(010) Ta3CN2 surface in Amm2, orthorhombic, 4.6 Å thick
functional: PET-MAD-S 1.6 (machine-learned potential)
E_surf: 3.13 J/m^2

CsCuCl2Br in Cmcm, (100) surface, 7.2 Å film
functional: DFT (PBEsol)
WF: 5.45 eV

Ti4AgCu in P4/mmm, (110) surface, 6.2 Å film
functional: DFT (PBEsol)
⟨dNN⟩: 2.663 Å
height difference between the highest and lowest nuclei in the film: 4.011 Å
smallest interatomic separation: 2.550 Å

MgCdCu4Si2Se8 in Pm, monoclinic
functional: DFT (PBE)
volume per atom: 23.1 Å³/atom